Fm-3m PbSe(110) on P21/c Ba2TiO4(10-1); r²SCAN+rVV10 with HSE06 band edges (remark: this method missed its lab check); conduction offset (film less substrate): -2.88 eV
LuYO₂(O₂) (Cm, no. 8), hole carriers; HSE06 + SOC; Seebeck coefficient at 900 K (doping 1e+18 per cm³): 841 μV/K; Seebeck coefficient at 900 K (doping 1e+19 per cm³): 642 μV/K; Seebeck coefficient at 900 K (doping 1e+20 per cm³): 445 μV/K; Seebeck coefficient at 900 K (doping 1e+21 per cm³): 253 μV/K
SrPt₂Al₉ (I4₁/amd, no. 141); r2SCAN; field gradient Vzz (Pt): 9.14 ×10²¹ V/m²; field gradient's asymmetry (Pt): 0.62
SnSiP₃ (Pnma, no. 62), hole carriers; HSE06 + SOC; Seebeck coefficient at 300 K (doping 1e+18 per cm³): 1 μV/K; Seebeck coefficient at 300 K (doping 1e+19 per cm³): 1 μV/K; Seebeck coefficient at 300 K (doping 1e+21 per cm³): -3 μV/K
EuAuIn₂ (Cmcm, no. 63); r²SCAN+U; Curie temperature: 28 K; mean field temperature: 33 K; Curie Weiss temperature: 33 K; magnon bandwidth: 5.0 meV
BaLaAu₂Sn₂ (P3̄m1, no. 164), 197Au nuclear gamma resonance (NGR) spectrum; r2SCAN; quadrupole splitting (Au): 3.50 mm/s; field gradient Vzz (Au): 33.0 ×10²¹ V/m²; field gradient's asymmetry (Au): 0.00
LaAuSb (P6₃/mmc, no. 194), conduction electrons; r²SCAN + SOC (remark: The undoped crystal's own electrons and holes change the coefficient by 10 μV/K or more up to 10²⁰ per cm³ at 300 K, up to 10²⁰ at 600 K and up to 10²⁰ at 900 K, and the second set's often at heavier doping and lower temperature too. Those values, of which some even have their sign reversed, hang on the overlap, and on giving electrons and holes the same relaxation time. r2SCAN can close a real gap); Seebeck coefficient at 300 K (doping 1e+18 per cm³): 35 μV/K; Seebeck coefficient at 300 K (doping 1e+19 per cm³): 30 μV/K; Seebeck coefficient at 300 K (doping 1e+20 per cm³): -42 μV/K
Ca3Al2As4 (C2/c), interstitial H, in the growth that favours it most; r²SCAN with HSE06 band edges; formation energy with Fermi level at valence band top (charge -1): 1.78 eV
Sr₂ScSbO₆ (P2₁/c, no. 14), scandium vacancy defect (VSc); HSE06; transition level above valence band (+3/+1): 0.87 eV; transition level above valence band (+1/0): 1.28 eV; transition level below conduction band (+1/0): 4.43 eV
HfZr₃O₈ (I4̄2m, no. 121), chromium replacing hafnium (CrHf); r²SCAN with HSE06 band edges; transition level above valence band (-1/-2): 4.72 eV; transition level below conduction band (-1/-2): 1.11 eV
Rb₄IrSbCl₁₂ (P4/mmm, no. 123), 193Ir nuclear gamma resonance (NGR) spectrum; r²SCAN+rVV10; quadrupole splitting (Ir): -0.97 mm/s; field gradient Vzz (Ir): -6.29 ×10²¹ V/m²; field gradient's asymmetry (Ir): 0.00
Zr₆MnBi₂ (P6̄2m, no. 189); r²SCAN + SOC; magnetic anisotropy constant: 0.16 MJ/m³; magnetic anisotropy energy: 0.21 meV per magnetic atom